DFT results

crystal	space group	system	method	result
tetragonal VGe2	#139	[001], [110] shear strain component = +3.6%	HSE06	electronic density of states near the Fermi level (within about 0.2 eV) 0.328 states/eV per atom; ⟨vF⟩ 6.328 10⁵ m/s; total energy per atom referenced to zero strain 9.203 meV/atom; tangential stress 5.806 GPa
trigonal Nb2TiSiC4	#156	-	r²SCAN	electronic density of states near the Fermi level (within about 0.2 eV) 0.447 states/eV per atom
LaRhAsO	P4/nmm	-	LDA	electronic density of states near the Fermi level (within about 0.2 eV) 0.497 states/eV per atom
TiSnS3Se	Cm	-	optB86b-vdW	electronic density of states near the Fermi level (within about 0.2 eV) 0.214 states/eV per atom